Calculated properties

| Formula | Case | Method | Remark | Thermodynamic threshold energy at 0 K [eV] |
|---|---|---|---|---|
| gas-phase dissociative ionization e⁻ + Ti(MeCp)Cl3 → TiCl3 + MeCp⁺ + 2 e⁻ | - | PBE0-D3(BJ)//ωB97X-D3(BJ) | not checked against measurements; a ground state's spin is unsure | 11.01 |
| gas-phase dissociative ionization e⁻ + AgCl(CNMe) → AgCl + CNMe⁺ + 2 e⁻ | CNMe: methyl isocyanide | ωB97M-V//ωB97X-D3(BJ) | not checked against measurements | 12.97 |
| dissociative attachment of a free electron to NiOCl (gas phase, products NiO⁻ and Cl) | - | r²SCAN-D4//ωB97X-D3(BJ) | not checked against measurements; a ground state's spin is unsure | 2.29 |
| dissociative attachment process e + InH₂(NiPr₂) → H⁻ + InH(NiPr₂) in the gas phase | - | ωB97M-V//ωB97X-D3(BJ) | not checked against measurements | 2.31 |